Computed values

At the r2SCAN level, a Ga atom (neighbours O at 1.86, 1.87 and 1.88 Å; H at 1.62 Å; nearest metal Ga at 3.03 Å; 1.62 Å from the defect) at an O vacancy holding two H (charge +2; as one H on metal and a hydroxyl; the missing O was bonded to 3 Ga; nearest metals Ga at 1.7 Å, Ga at 2.1 Å, Ga at 2.9 Å, Ga at 3.3 Å and Ga at 3.4 Å) in a-Ga₂O₃ (remark: such values missed their lab check; a learned potential made the glass) shows a NQCC C_Q for Ga-71 of 10.8 MHz and a quadrupolar asymmetry parameter ηQ of 0.81.
At the LAK on r2SCAN geometries level, a Ga atom (bonded to 4 O; 3.36 Å from the defect) at interstitial H (charge -1; as a hydroxyl; nearest metals Ga at 2.2 Å, Zn at 2.5 Å, Ga at 2.5 Å, Ga at 2.7 Å and Ga at 3.1 Å) in amorphous Ga-Zn mixed oxide with a molar Ga-to-Zn ratio of 5:1 (remark: such values missed their lab check; a learned potential made the glass; metals trap two of the electrons; includes a lasting rearrangement of the glass) shows a NQCC C_Q for Ga-71 of 8.6 MHz.